Task: estimate the HSE06 result for an added F atom (bonded to 1 Si at 1.69 Å and 1 Ga at 2.06 Å with an angle of 120°; 1.0 Å into the amorphous SiO2 from the interface at the Ga face (0001) of GaN) at an O vacancy with added 2 F (charge 0; 0.9 Å into the amorphous SiO2 from the interface at the Ga face (0001) of GaN) in a stack of SiO2 on polar GaN surfaces (remark: one small model of the interface).
Answer: ground-state IAO charge of F -0.46 e

Q: What does HSE06 give for an added F atom (bonded to 1 Si at 1.65 Å; 0.6 Å into the Si from the interface) at an N vacancy with added 2 F (charge +1; 0.2 Å into the Si from the interface) in a stack of Si3N4/Si(001) stack (remark: one small model of the interface)?
A: The ground-state IAO charge of F is -0.54 e.

Task: estimate the HSE06 result for an added F atom (bonded to 1 Hf at 1.92 Å; 0.7 Å into the amorphous SiO2 from the interface) at an O vacancy with added 2 F (charge 0; at the interface) in a stack of orthorhombic Hf0.5Zr0.5O2(100) on amorphous SiO2 (remark: one small model of the interface; the alloy is an ordered stand-in).
Answer: ground-state IAO charge of F -0.49 e

Q: What does HSE06 on HSE06+D3(BJ) geometries give for an added F atom (bonded to 2 Hf at 2.08 to 2.13 Å with an angle of 105°; 1.4 Å into the amorphous HfO2 from the interface) at an O dangling bond (backed by two Hf) with F in place of the O (charge 0; 1.4 Å into the amorphous HfO2 from the interface) in a stack of amorphous HfO2 film on a monolayer of WSe2 (remark: one small model of the interface)?
A: The ground-state IAO charge of F is -0.48 e.